Computed values

* RhAgF6 in R-3, Cu substituting for Ag, 1 in 4: r²SCAN substitution energy -1.26 eV
* trigonal Al$_{2}$Nb$_{5}$TiC$_{4}$ in P3m1, zirconium substitutional on niobium (site 2 of 5), 1-in-20 replacement: r²SCAN substitution energy -0.22 eV
* RbSe in P31m, Cs substituting for Rb (site 1 of 2), 1 in 18: WC (remark: doubtful: it includes the strain energy of another functional's geometry) substitution energy -0.04 eV
* Ba2ZnAl2 in C2/m, Hg substituting for Zn, 1 in 7: r2SCAN+SOC (remark: doubtful: it includes the strain energy of another functional's geometry) substitution energy -0.49 eV
* orthorhombic Al$_{3}$Ti$_{4}$ in Cmmm, zinc substitutional on aluminum, 1-in-12 replacement: PET-OMAD-S (machine-learned potential) substitution energy 0.26 eV
* triclinic Ti$_{3}$Se$_{5}$ in P$\bar{1}$, iodine substitutional on selenium (site 3 of 5), 1-in-20 replacement: BEEF-vdW (remark: doubtful: it includes the strain energy of another functional's geometry) substitution energy 0.77 eV
* cubic Al$_{2}$CuIr in Fm$\bar{3}$m, lead substitutional on aluminum, 1-in-16 replacement: SG4 (remark: doubtful) substitution energy 3.16 eV
* cubic Ga$_{2}$Ti$_{3}$N in P4$_{1}$32, phosphorus substitutional on nitrogen, 1-in-4 replacement: optB88-vdW (remark: doubtful: it includes the strain energy of another functional's geometry) substitution energy 2.48 eV
* ScIn4Ga3N8 in Cm, Cd substituting for In (site 2 of 4), 1 in 8: HSE (remark: doubtful: it includes the strain energy of another functional's geometry) substitution energy 2.79 eV
* cubic Ru$_{7}$Sc$_{4}$Ge$_{6}$ in Im$\bar{3}$m, manganese substitutional on ruthenium (6-fold site), 1-in-14 replacement: HSE substitution energy 0.91 eV
* NbMo3Se8 in P-6m2, P substituting for Se (site 2 of 4), 1 in 24: r2SCAN+D3(BJ) substitution energy 1.39 eV
* Cu2CdGeSe2Te2 in C2, Pb substituting for Ge, 1 in 4: MS-B86bl (remark: doubtful: it includes the strain energy of another functional's geometry) substitution energy 0.31 eV
* hexagonal Rh$_{3}$TbB$_{2}$ in P6/mmm, chlorine substitutional on boron, 1-in-12 replacement: r²SCAN (remark: doubtful: it includes the strain energy of another functional's geometry) substitution energy 1.96 eV
* chalcopyrite silver aluminum telluride, tin substitutional on silver, 1-in-8 replacement: r²SCAN substitution energy 2.37 eV
* tetragonal AlAg$_{3}$La in I4mm, tin substitutional on aluminum, 1-in-5 replacement: optB86b-vdW (remark: doubtful: it includes the strain energy of another functional's geometry) substitution energy -0.30 eV
* rutile tin dioxide, magnesium substitutional on tin, 1-in-8 replacement: r²SCAN substitution energy 2.33 eV